We ran GGA-PBEsol on HfTiV2O8 (P2) (at 1.5 GPa) and found that its magnetic moment is 0.17 μB/atom.